NiCo2Pd [P3m1]; PBEsol; Young's modulus (Hill average) 251.6 GPa; elastic constant C11 375.7 GPa; elastic constant C12 162.3 GPa; elastic constant C13 133.2 GPa; elastic constant C33 393.6 GPa; elastic constant C44 73.47 GPa
Cd6S2SeTe3 [No. 156]; HSE06; theoretical band gap 0.9 eV
VSe2 [No. 164], spins alternating (10-10) planes; rev-vdW-DF2; density 5.903 g/cm³; mean distance to the nearest neighbour 2.480 Å
KLiTeBr4Cl2 [C2]; PBEsol; mean distance from the K site to its 6 nearest neighbours 3.226 Å
Hg2ZnMgTe4 [No. 121]; PBEsol; elastic constant C13 35.89 GPa; elastic constant C33 52.14 GPa; elastic constant C44 21.52 GPa; Poisson's ratio (Hill average) 0.339; longitudinal speed of sound in a polycrystal 3.127 km/s; transverse speed of sound in a polycrystal 1.542 km/s
Al3CuPtIr [No. 65]; r2SCAN; volume 14 Å³ per atom
Ni3B [No. 121]; r2SCAN; density of states within about 0.4 eV of the Fermi level 0.796 states/eV per atom
Rb2AgHoF6 [I4/m]; HSE06; net magnetic moment 0.4 μB per atom
Ru6Pd [No. 166]; PBEsol; formation energy 0.1 eV per atom
B2 NiMn; HSE06 (remark: doubtful: the cell's symmetry or starting geometry may have kept it from a lower structure); density of states within about 0.4 eV of the Fermi level 0.305 states/eV per atom; largest spin moment on one atom 4.187 μB
RhLaP [No. 109]; PBEsol; formation energy -1.3 eV per atom
inverse Heusler CoFe2Si [No. 216], +2% biaxial strain in the (001) plane; HSE06; theoretical band gap 0.0 eV
PtO2 [Pa-3]; MS2; volume 10 Å³ per atom
Cu2GaScO4 [P-3m1]; HSE06; theoretical smallest direct gap 3.653 eV
In3Pu [No. 221]; MACE-MPA-0 (machine-learned potential) (remark: not the ground state); volume 25 Å³ per atom
Li2BeSiTe4 [No. 121]; PBEsol; volume 27 Å³ per atom